DFT results

vdW-DF predicts that the (101̄0) surface plane of trigonal Ba₃FeSb₂O₆ [P3̄m1] (5.0 Å film) (remark: not the ground state) has a total magnetic moment per atom of 0.3 μB per atom.

HSE06 hybrid DFT predicts that UN [Fm-3m] has a total magnetic moment per atom of 0.9 μB per atom.

r2SCAN meta-GGA gives a film, in (001) orientation, of MoCo₂ (about 8 Å thick ({0001} on the underlying hexagonal axes), with Al for the outermost Co) a total magnetic moment per atom of 0.4 μB per atom.

r2SCAN meta-GGA predicts that the (001) surface plane of monoclinic FeCo₂ [C2/m] (7.9 Å film) has a total magnetic moment per atom of 2.2 μB per atom.